First-principles data

Compound	Space group	System	Theory	Remark	Result
SnSi5Ge3C3	Cm	-	DFT (PBEsol)	-	density 4.418 g/cm³; mean distance to the nearest neighbour 2.045 Å; lattice constant a 11.91 Å; lattice constant b 3.516 Å; lattice constant c 10.28 Å; β of the conventional cell 116.4 °
NiTeSe	P3m1	(11-20) surface, 3.7 Å film	DFT (LDA)	doubtful: it includes the strain energy of another functional's geometry	surface energy 0.75 J/m2
Mg2STe	P3m1, trigonal	(11-20)-oriented surface, 4.3 Å thick	DFT (r2SCAN)	doubtful: it includes the strain energy of another functional's geometry	surface energy 0.33 J/m2
LaCuGa3	I4mm, tetragonal	Ag_Cu defect, 1 of 5 replaced	PET-OMat-S (machine-learned potential)	-	substitution energy 0.31 eV
tetrataenite (NiFe)	-	(110)-oriented surface, 7.0 Å thick	DFT (r2SCAN)	doubtful: it includes the strain energy of another functional's geometry	surface energy 2.60 J/m2
Zn2SSe	P-4m2, tetragonal	V_Zn⁰ defect, 32-atom simulation cell, with respect to the elemental phases	revTPSS	doubtful: it includes the strain energy of another functional's geometry	formation energy 3.49 eV
W2Mo2S7Te	Cm, monoclinic	Mo_i⁰ defect, 24-atom simulation cell, with respect to the elemental phases	PET-OMAD-S (machine-learned potential)	doubtful: it includes the strain energy of another functional's geometry	formation energy 1.44 eV
La3YO6	P3m1	-	HSE06@PBE	-	computed widest gap near the Fermi level 5.649 eV; computed gap between filled and empty levels 5.649 eV
Pd6Ge2Si	P-62m, hexagonal	(10-10)-oriented surface, 11.6 Å thick	DFT (PBE)	-	mean distance to the nearest neighbour 2.499 Å; distance between the film's outermost nuclei 9.908 Å; shortest distance between two atoms 2.421 Å
InC	P63/mmc, hexagonal	(0001)-oriented surface, 7.5 Å thick	revPBE+D3(BJ)	doubtful: it includes the strain energy of another functional's geometry	surface energy 0.83 J/m2
HfTiO4	Pc	(010) surface, 14.2 Å film	vdW-DF-cx	-	computed smallest direct gap 2.746 eV
Ag2BiO3	Pc	-	MACE-MPA-0 (machine-learned potential)	-	formation energy -0.71 eV/atom